First-principles data

Formula & Symmetry & System & Functional & Formation energy [eV/atom] \\
\hline
Ga7NP3As3 & R3m & - & PET-OMat-S+D3(BJ) (machine-learned potential) & -0.3 \\
HgCaF4 & P4/mmm & periodic 1/1 multilayer & r²SCAN & -2.9 \\